Calculated properties

| Formula | Case | Functional | Remark | Surface reaction barrier starting from the adsorbed state [eV] | TS energy relative to separated reactants [eV] |
|---|---|---|---|---|---|
| amorphous HfO2 surface with an OH density of 6.7 nm⁻² | reaction C4H11O3Si* + H2O → Si(nBu)(OH)3 + OH* at a full inhibitor layer of butyltrihydroxysilane (bound by Si(nBu)(OH)3 + OH* → SiC4H11O3* + H2O; 4.2 per nm²), 1.19 nm² cell | rev-vdW-DF2//r2SCAN+rVV10 | r2SCAN+rVV10 missed its lab check on layers' densities and losses; a higher saddle may lie on the way; a lower path may exist; one patch of a glass that a learned potential made; the reference surface relaxed to a lower form | 1.03 | 0.23 |
| (111) face of TiN with a complete NH adlayer in the bulk-continuation nitrogen sites | reaction Ru(tmm)(CO)3 → Ru(tmm)(CO)2* + CO (Ru(tmm)(CO)3 = tricarbonyl(trimethylenemethane)ruthenium), 0.93 nm² cell | rev-vdW-DF2//r2SCAN+rVV10 | r2SCAN+rVV10 missed its lab check on barriers | 1.68 | 1.26 |
| methylated a-SiO2 slab modeling SiOCH, bearing 2.8 Si-CH3 groups and 1.4 OH groups per nm² | reaction O-H* + Cu(hfac)2 → O-Cu(hfac)* + Hhfac (Cu(hfac)2 = bis(hexafluoroacetylacetonato)copper), 2.90 nm² cell | ωB97M-V//r2SCAN+rVV10 | r2SCAN+rVV10 missed its lab check on barriers; one patch of a glass that a learned potential made; the slab may have a lower form | 1.26 | -0.08 |
| Si(110) covered by a monolayer of hydrogen (one atom bound to each uppermost Si) | reaction Si-H* + Ru(dmbd)(CO)3 → Si-Ru(CO)3(dmbd·H)* (Ru(dmbd)(CO)3 = tricarbonyl(2,3-dimethylbutadiene)ruthenium), 1.25 nm² cell | HSE06-D3(BJ)//r2SCAN+rVV10 | r2SCAN+rVV10 missed its lab check on barriers | 1.38 | 0.84 |